Simulation summary

AgCu2PS4 (Pmn2_1), Se-for-S substitution (Se(S)) (site 1 of 3), 1 in every 16 substituted by r²SCAN+D3(BJ)-ATM -> substitution energy E_sub 0.48 eV
ordered In0.6Ga0.4As0.2Sb0.8 (P1), Pb-for-In substitution (Pb(In)) (next to 1 As and 3 Sb), 1 in every 9 substituted by r2SCAN (remark: doubtful) -> substitution energy E_sub 1.05 eV
V3Ru5 (Pbam), Fe-for-vanadium substitution (Fe(V)) (8-fold site), 1 in every 12 substituted by MACE-MPA-0 (machine-learned potential) -> substitution energy E_sub 0.94 eV
TlPbBr3 (Cmcm), Cl-for-Br substitution (Cl(Br)) (2-fold site), 1 in every 18 substituted by BLYP (remark: doubtful: it includes the strain energy of another functional's geometry) -> substitution energy E_sub -0.29 eV
AgCd2AlS4 (I-42m), Hg-for-Al substitution (Hg(Al)), 1 in every 4 substituted by SevenNet-0 (machine-learned potential) -> substitution energy E_sub 3.27 eV
Ta4SiSe8 (F-43m), Sb substituting for Si, 1 in 4 by vdW-DF3-opt2 (remark: doubtful: it includes the strain energy of another functional's geometry) -> substitution energy E_sub 0.18 eV
Ga3Al5P4As4 (P1), Sn substituting for Ga (site 3 of 3), 1 in 6 by PET-OMAD-S (machine-learned potential) -> substitution energy E_sub 0.72 eV
ordered Cd0.625Zn0.375S (P3m1), Ga-for-Cd substitution (Ga(Cd)) (site 2 of 5), 1 in every 15 substituted by PBEsol -> substitution energy E_sub 0.68 eV